{"compound": "regular Al–O bond near the a-Al2O3/monolayer MoS2 interface", "system": "2.1 Å into the amorphous Al2O3 from interface 1, total charge 0, reaction: Al-O + H2 → Al-H + H-O", "method": "HSE06+D3(BJ)", "remark": "one path at one site in one model; may include a change elsewhere in the stack; not checked against measurements", "forward barrier [eV]": 1.62}
{"compound": "regular bond between Si and N near the interface of nitrided SiO2/Si(001)", "system": "0.0 Å into the amorphous SiO2 from interface 2, total charge 0, reaction: Si-N + H2 → Si-H + H-N", "method": "RPBE", "remark": "one path at one site in one model; not checked against measurements", "forward barrier [eV]": 1.53, "reverse barrier [eV]": 1.01, "reaction energy (final less initial state) [eV]": 0.53}